Calculated properties

Within r2SCAN, La3Al2Si3 in Cmcm is found to have a distance between nearest silicon atoms of 2.35 Å, a minimum aluminum–silicon bond distance d$_{min}$ of 2.49 Å, a minimum lanthanum–silicon bond distance d$_{min}$ of 3.08 Å and a minimum lanthanum–aluminum bond distance d$_{min}$ of 3.16 Å. Within r2SCAN, HfTi$_{2}$NiPd$_{3}$As$_{4}$ in Pm is found to have a modulus of rigidity of 55.2 GPa, a Young's modulus (Y) of 146 GPa, a Poisson's ratio of 0.33, a volumetric mass density of 8.68 g cm⁻³, a modulus of hydrostatic compression of 138 GPa and a universal anisotropy of 0.21. Within HSE06, RbAtF in I4/mmm is found to have a calculated VBM–CBM gap of 1.65 eV. Hf$_{2}$TaCo in P4/mmm was studied in r2SCAN, where its average Bader charge of Hf equals 1.08 e, its average Bader charge of Ta equals -0.81 e and its average Bader charge of Co equals -1.35 e. Within r2SCAN+rVV10, Li(NH$_{3}$)B$_{3}$H$_{8}$ in Cc is found to have a dE_g/dP of 6.4 meV/GPa, a calculated change in band gap per unit volumetric strain of -0.07 eV, a calculated derivative of the smallest direct gap with respect to ln V of -0.04 eV and a modulus of hydrostatic compression of 10.2 GPa. C$_{16}$H$_{13}$FN$_{2}$O$_{2}$ in P$\bar{1}$ was studied in r2SCAN+rVV10, where its calculated E$_{g}$^dir equals 2.66 eV. Within r2SCAN, Pd$_{2}$InGa in P4/mmm is found to have a L* (CIELAB colour) of 77, a color coordinate a* of 0.00, a b* of 5 and a C* value in CIELAB color space of 5. Within r2SCAN, Ti$_{4}$FeGe$_{3}$ in I4/mcm is found to have a V$_{zz}$(Ti) of -1.47 ×10²¹ V/m², a quadrupole asymmetry parameter for titanium of 0.30, a size of the Ti NMR quadrupolar coupling C$_{Q}$ of 8.76 MHz, a Ti NQR frequency ν$_{NQR}$ (highest line) of 1.86 MHz, a V$_{zz}$(Fe) of -6.30 ×10²¹ V/m² and a quadrupole asymmetry parameter for iron of 0.00.